formula	symmetry	case	theory	remark	result
ScAl₇N₈	Cm	Mo at an interstitial site, ordered alloy	DFT (r2SCAN)	-	net atomic charge of Mo from Bader analysis, defect charge state +5 2.01 e; net atomic charge of Mo from Bader analysis, defect charge state +3 1.33 e; net atomic charge of Mo from Bader analysis, defect charge state +2 0.83 e; net atomic charge of Mo from Bader analysis, defect charge state +1 0.36 e; net atomic charge of Mo from Bader analysis, defect charge state 0 -0.12 e
MgAl₂O₄ spinel	-	Mo at the Mg position	DFT (r2SCAN)	-	net atomic charge of Mo from Bader analysis, defect charge state +4 2.79 e; net atomic charge of Mo from Bader analysis, defect charge state +3 2.52 e; net atomic charge of Mo from Bader analysis, defect charge state +2 2.22 e; net atomic charge of Mo from Bader analysis, defect charge state +1 1.84 e; net atomic charge of Mo from Bader analysis, defect charge state 0 1.37 e; net atomic charge of Mo from Bader analysis, defect charge state -1 0.82 e
alpha-SnO	-	Mo at the Sn position	r2SCAN+rVV10	-	net atomic charge of Mo from Bader analysis, defect charge state +1 1.63 e; net atomic charge of Mo from Bader analysis, defect charge state 0 1.33 e
B-Nb2O5	C2/c	interstitial Mo	DFT (r2SCAN)	this charge state isn't settled	net atomic charge of Mo from Bader analysis, defect charge state +3 2.12 e; net atomic charge of Mo from Bader analysis, defect charge state +2 1.98 e